Simulation summary

* ThSiC2 (I-42d), (110) surface: r2SCAN surface energy γ 1.27 J/m²
* Al2Ga2MnRe3Si4(001) surface (P4mm), no spin: r2SCAN (remark: may be polar) surface energy γ 1.90 J/m²
* Al5Ga3Ge6SiAs9(010) surface (Cm): r2SCAN surface energy γ 0.78 J/m²
* PtPd2Sr2(112) surface (Immm): r2SCAN surface energy γ 0.86 J/m²
* ZnLa2O4(103) surface (I4/mmm): r2SCAN surface energy γ 0.76 J/m²
* CuNi5Nb2(100) surface (Pmm2), no spin: r2SCAN surface energy γ 2.31 J/m²
* Sn3Na2O7(001) surface (P-1), another cut: r2SCAN (remark: may be polar) surface energy γ 0.81 J/m²
* Y2O2Te (I4/mmm), (001) surface: r2SCAN (remark: may be polar) surface energy γ 1.63 J/m²
* Cd13Tl2Te16(001) surface (P-4m2): r2SCAN+rVV10 (remark: may be polar) surface energy γ 0.43 J/m²
* RhSn2 (I4/mcm), (312) surface: r2SCAN surface energy γ 0.89 J/m²
* Ca23HgSb8B8O24(01-12) surface (P3m1): r2SCAN surface energy γ 0.88 J/m²
* W2NiRh2Ir3 (Amm2), (122) surface, no spin: r2SCAN surface energy γ 2.96 J/m²
* As2S9(321) surface (I213): r2SCAN+rVV10 (remark: perhaps lowered by a distortion) surface energy γ 0.11 J/m²
* Ni2As (Cmc21), (111) surface, no spin: r2SCAN surface energy γ 1.15 J/m²
* CuGa2O6As(110) surface (C2/c): r2SCAN surface energy γ 0.71 J/m²
* Ru2BaSi2(110) surface (Fddd): r2SCAN surface energy γ 1.37 J/m²
* wolframite-type TaScO4(010) surface: r2SCAN surface energy γ 1.04 J/m²
* MgYLaO4(101) surface (I4mm): r2SCAN surface energy γ 0.94 J/m²
* Mg9Sb2Te6(001) surface (P-42m): r2SCAN+rVV10 (remark: may be polar) surface energy γ 1.05 J/m²
* ZnSbTe(301) surface (Pnma): r2SCAN surface energy γ 0.17 J/m²
* Hf2ON2(110) surface (Pnma): r2SCAN surface energy γ 1.04 J/m²
* Mo2Al4O9(0001) surface (P-3c1): r2SCAN+U surface energy γ 1.92 J/m²
* NbZn4Li3Se4S4(111) surface (P-4): r2SCAN surface energy γ 0.37 J/m²
* BeZnSi2N4(21-2) surface (Pc): r2SCAN surface energy γ 2.35 J/m²